DFT results

With HSE06//r2SCAN+rVV10, we obtain for the reaction H(surface) + 1/2 Cl2(g) → Cl(surface) + 1/2 H2(g) on partially Cl-substituted Si(110):H (one H per top Si atom, 4.8 H nm⁻² exchanged for Cl) (1.25 nm² slab cell) (remark: r2SCAN+rVV10 missed its lab check on metals) a coverage-averaged reaction energy, 0 → this coverage of -1.55 eV.

Calculations on an O atom (neighbours Zn at 2.00 Å (which has 4 O), In at 2.10 Å (5 O), In at 2.16 Å (6 O), In at 2.53 Å (6 O)) in amorphous 3:1:1 indium-gallium-zinc oxide (no defects, quench #4, broadening = 1 eV, energy calibrated to expt. ZnO peak) with r2SCAN with a full core hole (remark: such values missed their lab check; a learned potential made the glass) yield an O K-edge onset energy (σ = 0.25 Mb) of 531.49 eV, an O K-edge XAS intensity-weighted average energy (IWAE, 528–548 eV) of 538.16 eV, an O K-edge XANES peak energy (peak 1 of 3) of 533.7 eV, an O K-edge absorption peak energy (2nd of 3 peaks) of 536.4 eV and a position of the 3rd of 3 oxygen K-edge X-ray absorption peaks of 541.2 eV.

Calculations on an O vacancy with one H inside, in amorphous InGaO (cation ratio In:Ga = 1:5) (+1 charge state, H–Ga bond lengths 1.59 Å and 1.87 Å, shortest H···O distance 2.28 Å) with r2SCAN (remark: a learned potential made the glass; this method's wavenumbers just missed their lab check) yield a top harmonic frequency among the H vibrations of 1877 cm⁻¹ and a net charge on H by Bader partitioning of -0.47 e.

Calculations on an O atom (bonded to 1 In and 2 Ga at 1.82 to 2.17 Å) in a-InGaZnO4 obtained at a quenching rate of 270 K ps⁻¹ (pristine structure from quench run 6) with HSE06 on r2SCAN geometries (remark: such values missed their lab check; a learned potential made the glass) yield a ¹⁷O quadrupole coupling C_Q (eQV_zz/h) of 5.00 MHz.

Calculations on an O atom (bonded to 1 In, 1 Ga and 2 Zn; 2.80 Å from the defect) at an O vacancy holding one H (charge -1; as H on metal; the missing O was bonded to 2 Ga and 1 Zn; nearest metals Ga at 1.6 Å, Zn at 2.0 Å, In at 3.0 Å, Zn at 3.2 Å and Zn at 3.4 Å) in amorphous 1:1:2 indium-gallium-zinc oxide with r2SCAN (remark: such values missed their lab check; a learned potential made the glass; it may ionize in a larger cell; metals trap two of the electrons, and in HSE06 such forms are almost never as stable as charge +1; includes a lasting rearrangement of the glass) yield a ¹⁷O quadrupole coupling C_Q (eQV_zz/h) of 2.24 MHz and an asymmetry parameter of the nuclear quadrupole interaction of 0.52.

With r2SCAN, we obtain for AlN (P63mc) (wurtzite-type, uniaxial tension along [2-1-10] superimposed on a constant 8 GPa hydrostatic pressure, other stresses relaxed, stress and strain excluding the hydrostatic preload) a ΔV/V0 at 1% tensile strain of 0.5 %, a ΔV/V0 at 2.5% tensile strain of 1.1 %, a ΔV/V0 at 5% tensile strain of 1.9 %, a ΔV/V0 at 7.5% tensile strain of 2.5 %, a ΔV/V0 at 10% tensile strain of 2.9 % and a ΔV/V0 at 12.5% tensile strain of 2.9 %.

With ωB97M-V//PBE0-D3(BJ), we obtain for the gas-phase reaction IrCl(CO)2 → IrCl(CO) + CO (remark: not checked against measurements; unsure, as CCSD(T) disagrees; spin-orbit coupling is treated only roughly) a bond-breaking enthalpy at 298 K of 223.8 kJ mol⁻¹, a Gibbs free energy of reaction at 298 K and 1 bar of 179 kJ mol⁻¹, a Gibbs free energy of reaction at 500 K and 1 bar of 148 kJ mol⁻¹ and a Gibbs free energy of reaction at 700 K and 1 bar of 118 kJ mol⁻¹.

Calculations on the Si surface vacancy on CrB-structured LuSi(001) with mixed Lu–Si termination (ideal bulk-truncated surface) with PBEsol (remark: the same calculation in r2SCAN missed its lab check on pure metals' adatoms; this ideal face wouldn't be stable in equilibrium) yield a migration barrier along [100] of 1.39 eV, an E_f + Em, diffusion ∥ [100], stoichiometric, 300 °C of 2.36 eV, an Em⊥, migration barrier perpendicular to the [100] direction of 2.22 eV and a Q⊥ (E_f + Em) for diffusion perpendicular to [100], stoichiometric crystal at 300 °C of 3.19 eV.

With PBEsol at r2SCAN's lattice, we obtain for a Mg–Hf defect pair (Mg(Si)–Hf(Si)) in beta-Si3N4 (P63/m) (charge -2, C1 but nearly Cs symmetry, local vibrational mode: the 2nd highest of 4, mostly of atoms other than the defect's Mg) a harmonic frequency of 1186 cm⁻¹.

With ωB97M-V//ωB97X-D3(BJ), we obtain for gaseous Sb(OEt) (name: ethoxoantimony) a ΔE_relax (cation, neutral geometry → cation geometry) of -0.20 eV and an energy of the relaxed anion relative to the anion at the neutral geometry of -0.10 eV.

With rev-vdW-DF2, we obtain for a single Ru adatom on 4H-SiC(0001), with one H on each top Si atom (including any reaction with the surface) (remark: the same calculation in r2SCAN+rVV10 missed its lab check; it reacts with the surface, and a lower structure may well be missing) an adsorption energy relative to the isolated gas-phase atom (positive = exothermic) of 3.27 eV.

Calculations on the gas-phase reaction W(C6H6)2 → W(cyclo[CCHCHCHCHCH])(C6H6) + H with rev-vdW-DF2//PBE0-D3(BJ) (remark: not checked against measurements) yield a reaction enthalpy at 298 K of 392.3 kJ mol⁻¹.

Calculations on a Cl atom (bonded to Ti, and to Al of the surface; Cl-Ti 2.37 Å, Cl-surface Al 2.51 Å) of intact adsorbed TiCl4 on amorphous Al2O3 with 7.2 F atoms/nm² (at a coverage of 0.90/nm²) with HSE06 ΔSCF on r2SCAN+rVV10 geometries (remark: not checked against measurements; one small patch, and a learned potential made the glass; the surface is metastable, as it has a lower form; partly dissociated, with a bond stretched by over 18%; a bond of the surface opens) yield a Cl 2p3/2 core-level shift with respect to Ti-bound Cl in gaseous TiCl4 of -0.92 eV.

With r2SCAN+rVV10, we obtain for a Pbcn ZrO2 (111) slab in vacuum (5 cation layers) (HF adsorbed on both surfaces at 1 per 48 Å² each, indexed to lattice parameters 5.0, 5.6 and 5.2 Å) (remark: not checked against measurements; the Pbcn crystal isn't quite a minimum; it may have no barrier to the lower form; only metastable) an avg. bond length of surface F (bound to 1 cation) of 1.96 Å, an average Bader charge of surface F bonded to 1 cation of -0.73 e, a mean d(M–O_2c) at the surface of 1.99 Å, an average Bader charge on surface O atoms bonded to 2 cations of -1.26 e, a mean d(M–O_3c) at the surface of 2.13 Å and an average Bader charge on surface O atoms bonded to 3 cations of -1.35 e.

With RPBE + transition-state theory with r2SCAN vibrations, we obtain for Rh2Si (Pnma) (0.2 at.% Si-rich) (remark: the same calculation in r2SCAN missed its lab check on diffusion in compounds; a lower path may exist) an Ea of the net-transport (non-tracer) diffusivity of Si along b at 300 °C of 1.18 eV, a log10 D_Si (cm²/s) at 100 °C, ∥ b, net transport, not tracer of -22.6, a log10 D_Si (cm²/s) at 300 °C, ∥ b, net transport, not tracer of -17.0 and a log10 D_Si (cm²/s) at 400 °C, ∥ b, net transport, not tracer of -15.5.

With PBEsol on HSE06 geometries, we obtain for Ga on the N site (Ga(N)) in hexagonal GaN (charge +2, spin 1, about C3v symmetry, nucleus: Ga with 4 Ga at 2.37 to 2.59 Å, part of the defect and with the most spin) (remark: the isotropic part lacks core polarization) a gallium-69 contact hyperfine constant of -65.2 MHz and a ⁶⁹Ga anisotropic hyperfine parameter b (A∥ = a + 2b) of -70.2 MHz.

With HISS, we obtain for H interstitial in amorphous In-Ga-O (In:Ga = 1:2) (N = 180 atoms, sample 6) (remark: a learned potential made the glass; not checked against measurements) an Ec − E(+1/-1) between the ground-state sites of the two charge states (q = -1: hydride only) of -0.23 eV and a (+1/-1) charge transition level below the conduction band minimum, between the most stable site of each charge state of -0.09 eV.

Calculations on a Si dangling bond (backed by three O) near the interface of SiO2 on the polar faces of 4H-SiC (4.6 Å into the amorphous SiO2 from interface 1, the Si face, (0001), of 4H-SiC against SiO2, total charge 0, reaction: Si-H + H2O → Si-OH + H2) with HSE06 (remark: one path at one site in one model; not checked against measurements) yield a forward activation energy of 1.86 eV, a reverse energy barrier of 2.55 eV and a ΔE_rxn of -0.69 eV.

With r2SCAN+rVV10 on r2SCAN geometries, we obtain for amorphous Al2O3 with one added Co atom (q = +3, midgap Fermi level, mean over the most stable site in each supercell) (remark: not checked against measurements; a learned potential made the glass; an electronic state is unsure) a heat of solution relative to bulk Co of 3.43 eV and a solution energy with a gas-phase Co atom as reference of -1.46 eV.

Calculations on the reaction [C2H5O]* + HfCl4 → Cl* + [C2H5O]HfCl3 at a full inhibitor layer of ethanol (bound by EtOH + OH* → C2H5O* + H2O; 4.7 per nm²) on amorphous Ta2O5 with 4.7 OH per nm² (1.27 nm² cell) with optB88-vdW//r2SCAN+rVV10 (remark: not checked against measurements; from a constrained structure, not a true saddle; one patch of a glass that a learned potential made; the products lie above the transition state; the slab has a lower form; the top may be a constrained point on the way into the layer) yield a TS energy relative to separated reactants of -0.39 eV.

With LAK on r2SCAN geometries, we obtain for a Zn atom (bonded to 4 O at 1.88 to 2.12 Å) in non-crystalline Ga-Zn oxide of metal composition Ga:Zn = 1:5 (pristine structure from quench run 2) (remark: such values missed their lab check; a learned potential made the glass; the sign means little, as η is near 1) a C_Q (e²qQ/h) of ⁶⁷Zn of -32.1 MHz.

Calculations on Mn substituting for Si at the coincidence interface of Si-terminated CoSi2(111) with β-Si3N4(0001) (one solute atom per 0.49 nm², matched at 4:1 surface cells, rotated by 0°, Si3N4 strained by -1.2% and -1.2%) with r2SCAN (remark: not checked against measurements; an idealized interface, with no sites tried inside the Si3N4; the fracture surfaces are metastable) yield a free-surface segregation energy from a substitutional site in bulk CoSi2 (negative if bound), solute on the CoSi2 fracture surface of -0.62 eV.

Calculations on HfCl4 adsorbed on a full inhibitor layer of N,N-dimethylaniline (bound by PhNMe2 → C8H10N* + ½ H2; 1.9 per nm²), less one molecule per cell, on clean Ru(0001) surface (in-plane cell area 1.57 nm²) with optB88-vdW//r2SCAN+rVV10 (remark: not checked against measurements) yield a molecular ΔE_ads (negative for binding) of -2.83 eV.

Calculations on a free-standing (101) film of 8 cation layers cut from polar orthorhombic (Pca21) HfO2 (polar axis c, with 1 × (O replaced by NH) on each face per 36 Å² cell) with r2SCAN+rVV10 (remark: not checked against measurements; it may have no barrier to the lower form; only metastable) yield an average bond distance in metal layer 7 counting from the positively polarised surface of 2.128 Å and an average bond distance in metal layer 8 counting from the positively polarised surface of 2.072 Å.